Calculated properties

PBEsol gives the solute Al on the (111) surface of Ir [Fm-3m] (unreconstructed, with the B step (close-packed, with a triangular microfacet), on the vicinal (332) surface with terraces 12.5 Å wide, one Al per 8.1 Å of step, with Al attached to the step as an adatom) (remark: converged only to about 0.04 eV) a work function change relative to the clean surface of -0.19 eV.
PBEsol predicts that a foreign Al atom on the (111) crystal face of Co (cobalt) [Fm-3m, No. 225] (Al adatom attached to the close-packed B-type step (triangular microfacet) of unreconstructed vicinal (332), terrace width 11.3 Å, one Al per 7.3 Å of step) (remark: converged only to about 0.04 eV) has a work function change relative to the clean surface of -0.05 eV.
PBEsol gives the solute Ga on the (110) surface of Mo [Im-3m] (unreconstructed, with the step along [1-11], on the vicinal (5 4 -1) surface with terraces 11.5 Å wide, one Ga per 8.1 Å of step, with Ga as an adatom on the terrace) (remark: converged only to about 0.04 eV) a work function change relative to the clean surface of -0.05 eV.